Simulation summary

formula & symmetry & theory & result \\
\hline
LuBi3O6 & P2/c & r²SCAN & G-modulus 30 GPa; Young's modulus 77 GPa \\
InGeS & P-3m1 & r²SCAN & ε$_{∞}$ (r2SCAN) 8.37 \\